Formula, Case, Functional, Remark, Result
amorphous Ta2O5 with 4.7 OH groups per square nanometer and the Mo(CO)5 adsorbate left when Mo(CO)6 reacts and CO leaves, "reaction Mo(CO)5* + H2 → Mo(CO)4(H2)* + CO, 1.27 nm² cell", r2SCAN+rVV10, one patch of a glass that a learned potential made; the reference surface relaxed to a lower form; the saddle may be that of another motion; the slab has a lower form, Mo–H separation at the saddle point for the bond that forms 3.05 Å; Mo–C separation at the saddle point for the bond that breaks 3.68 Å; lower limit on the imaginary-mode wavenumber at the TS 54 1/cm
"AlN(0001) with every outermost Al atom capped by NH2 or NH3 in a 3:1 ratio, after MoCl5 reacts at N-H* to give N-MoCl4* and HCl", "reaction MoCl4* + H2 → MoHCl3* + HCl, 1.00 nm² cell", r2SCAN+rVV10, the polar slab has an unscreened field; the precursor's own reaction is doubtful, "Mo–H separation at the saddle point for the bond that forms 2.13 Å; H-H distance at the transition state, for a bond that the reaction breaks 0.79 Å; Mo–Cl separation at the saddle point for the bond that breaks 3.66 Å; lower limit on the imaginary-mode wavenumber at the TS 246 1/cm; ZPE correction to ETS (reference: separated reactants) 0.10 eV"
"hydroxylated monoclinic ZrO2(-111), with 4.5 bridging OH per nm², carrying the product of Mo(CO)6 → Mo(CO)5* + CO", "reaction Mo(CO)5* + H2 → Mo(CO)5(H2) (which leaves the surface), 1.33 nm² cell", r2SCAN+rVV10, -, Mo–H separation at the saddle point for the bond that forms 2.49 Å; Mo–O separation at the saddle point for the bond that breaks 2.97 Å; lower limit on the imaginary-mode wavenumber at the TS 207 1/cm; ZPE correction to ETS (reference: separated reactants) 0.08 eV